Simulation summary

- monoclinic PuZnF₅ (C2/c): DFT (r2SCAN) theoretical electronic band gap 1.22 eV